Calculated properties

Within DFT-PBE, a neutral germanium vacancy (V_Ge) in GeSb2SeTe3 (R3m) (28-atom simulation cell) is found to have a net spin moment of the cell of 0.034 μB and a largest spin moment on one atom of 0.006 μB. Within r²SCAN+D4, the (100) surface of α-CdSO4 (Pmn21) (6.6 Å film) is found to have an ionization energy of 7.99 eV. A neutral Si-on-P antisite (site 1 of 3) in a sheet of SiP (36-atom cell) was studied in DFT-r2SCAN, where its net spin moment of the cell equals 1 μB and its largest spin moment on one atom equals 0.263 μB. hexagonal cupric sulfide was studied in DFT-PBE, where its calculated band gap equals 0.00 eV. Within PBE+D3(BJ), ZrSn2S4Se2 (P3m1) is found to have a lattice constant a of 3.706 Å and a lattice constant c of 17.59 Å. SnGe2N4 (Pm) was studied in HSE06@PBE, where its calculated widest gap near the Fermi level equals 2.117 eV and its calculated gap between filled and empty levels equals 2.117 eV. The (110) surface of PtPdCo2 (Pmmm) (4.4 Å film) was studied in WC, where its density of states within about 0.2 eV of the Fermi level equals 1.356 states/eV per atom, its spin polarisation near the Fermi level equals -74.14 % and its largest spin moment on one atom equals 2.039 μB. Gold incorporated on the zinc sublattice (Au_Zn) in ZnCd3S2Te2 (Cmm2) (site fraction 1/4) was studied in DFT-PBEsol, where its substitution energy equals 1.79 eV. wurtzite aluminium phosphide (P6_3mc) was studied in DFT-PBE, where its volume equals 20.9 Å³/atom. Within DFT-r2SCAN, a neutral silicon vacancy (V_Si) (next to 3 Ni, 1 Pt and 5 Ti) in Ti2PtNiSi2 (titanium platinum nickel silicide) (Pmn2_1) (24-atom simulation cell) is found to have a mean outward shift of the defect site's first shell of neighbours of -0.064 Å and a largest shift of a host atom of 0.192 Å. The (11-20) surface of TiTaC2 (titanium tantalum carbide) (R-3m) (7.7 Å thick film) was studied in DFT-PBEsol, where its work function equals 3.99 eV. A neutral In vacancy in In2AsP (P-4m2) (32-atom cell, from the pure elements) was studied in DFT-PBEsol, where its formation energy equals 3.76 eV. Within MACE-MPA-0 (machine-learned potential), Sn2GeSi (C2/m) (remark: without LO-TO splitting) is found to have a highest zone-center phonon frequency of 329 cm-1. The (11-20) surface of ZnCdPF (P-6m2) (8.1 Å thick film) was studied in PET-MAD-S 1.6 (machine-learned potential), where its surface energy equals 0.33 J/m2. The (11-20) surface of InBNP (R3m) (5.1 Å film) was studied in DFT-PBEsol, where its calculated band gap equals 0.00 eV. Within DFT-PBEsol, a (100) slab of manganese dioxide (MnO2) (thickness t ≈ 9 Å) (remark: not the ground state) is found to have a work function of 6.53 eV. Within DFT-PBE, Cd6Hg2MgZnTe10 (Pm) is found to have a mean distance from Zn to its 4 nearest neighbours of 2.734 Å and a mean distance from Mg to its 4 nearest neighbours of 2.843 Å. Within PBE+D4, the (010) surface of H-lanthanum borate (7.7 Å thick film) is found to have an electron affinity of 2.59 eV. Within DFT-PBEsol, RbCsTeBr6 (F-43m) is found to have a volume of 35.2 Å³/atom. A nanosheet of SnCuO2 (tin copper oxide) (P4mm) (1L) was studied in vdW-DF-cx, where its formation energy equals -0.78 eV/atom. The (100) surface of SnSi2Ge3 (I-4m2) (4.1-Å-thick slab passivated with hydrogen) was studied in DFT (LDA), where its ionization energy equals 4.58 eV. The (100) surface of HfTiO4 (P21) (14.8 Å film) was studied in DFT-PBE, where its electron affinity equals 4.93 eV. Within DFT (LDA), the (010) surface of potassium nitrate phase IV (10.6 Å thick film) is found to have a mean distance to the nearest neighbour of 1.528 Å, a distance between the film's outermost nuclei of 9.832 Å and a shortest distance between two atoms of 1.228 Å. The (100) surface of IrNiGe2 (iridium nickel germanide) (Pmn2_1) (3.6 Å thick film) was studied in SevenNet-l3i5 (machine-learned potential), where its surface energy equals 0.84 J/m2. Within DFT-r2SCAN, L12 Pt3Ni (Pm-3m) is found to have a density of states within about 0.4 eV of the Fermi level of 1.208 states/eV per atom, a spin polarisation near the Fermi level of -39.51 % and a largest spin moment on one atom of 0.958 μB. Within DFT-PBEsol, Ca2GeSn3O6 (Cm) is found to have a volume of 17.4 Å³/atom. Within r²SCAN+rVV10, a neutral hafnium vacancy (V_Hf) (site 1 of 3) in Hf3Se5Te (P3m1) (36-atom simulation cell) is found to have a density of states within about 0.4 eV of the Fermi level of 0.159 states/eV per atom. The (100) surface of LaFeGe3 (lanthanum iron germanide) (I4mm) (6.5 Å thick film) was studied in DFT-PBEsol, where its work function equals 4.01 eV. A neutral nickel-on-copper antisite (Ni_Cu) in Ni2Cu intermetallic (P-3m1) (Ni-rich limit, 27-atom supercell) was studied in DFT-PBE, where its formation energy equals 0.09 eV. Within PET-MAD-S 1.6 (machine-learned potential), Ge2Si (I-4m2) is found to have a volume of 21.9 Å³/atom. Within rev-vdW-DF2, a neutral titanium vacancy (V_Ti) in MoTiSeTe3 (P3m1) (24-atom simulation cell) is found to have a mean outward shift of the defect site's first shell of neighbours of 0.074 Å and a largest shift of a host atom of 0.248 Å. The (100) surface of aluminum antimonide (AlSb) (I-4m2) (10.9 Å thick film) was studied in DFT-PBE, where its mean distance to the nearest neighbour equals 2.878 Å, its distance between the film's outermost nuclei equals 8.913 Å and its shortest distance between two atoms equals 2.869 Å.